| Compound | System | Method | Remark | Result |
|---|---|---|---|---|
| a free-standing (111) film of 5 cation layers cut from monoclinic (P21/c) ZrO2 | with 1 HF taken up on each face per 49 Å² cell | r2SCAN+rVV10 | not checked against measurements | spacing between cation layers 1 and 2 (counted from the surface, mean of both faces) 2.845 Å; spacing between cation layers 2 and 3 (counted from the surface, mean of both faces) 2.850 Å |
| M-phase (P21/c) HfO2 (011) film with 8 layers of metal ions and vacuum on both sides | HCl adsorbed on both faces, 3 per 37 Å² on each | r2SCAN+rVV10 | not checked against measurements | spacing between cation layers 1 and 2 (counted from the surface, mean of both faces) 1.533 Å; spacing between cation layers 2 and 3 (counted from the surface, mean of both faces) 2.125 Å; spacing between cation layers 3 and 4 (counted from the surface, mean of both faces) 1.548 Å; spacing between cation layers 4 and 5 (counted from the surface, mean of both faces) 2.138 Å |
| M-phase (P21/c) Hf0.5Zr0.5O2 (-111) film with 5 layers of metal ions and vacuum on both sides | layer-by-layer Hf/Zr alternation, 1 O per surface exchanged for Cl (2 Cl per O) in a 44 Å² cell | r2SCAN+rVV10 | not checked against measurements | spacing between cation layers 1 and 2 (counted from the face with the higher vacuum level) 3.133 Å; spacing between cation layers 2 and 3 (counted from the face with the higher vacuum level) 3.156 Å; spacing between cation layers 3 and 4 (counted from the face with the higher vacuum level) 3.155 Å; spacing between cation layers 4 and 5 (counted from the face with the higher vacuum level) 3.126 Å |